Computed values

Y2O2(O2) (C2/m), temperature: 300; Boltzmann equation in the hybrid HSE06; mean phonon thermal conductivity at 300 K from Boltzmann transport with the HSE06 hybrid functional 16.94 W m-1 K-1; min. principal κL (300 K, BTE, HSE06) 15.13 W m-1 K-1; κL,max/κL,min at 300 K (HSE06, BTE) 1.18; mean relative phonon linewidth at 300 K (BTE, HSE06) 1.24 %; relative coherence contribution to the lattice thermal conductivity at 300 K (BTE, HSE06) 1.16 %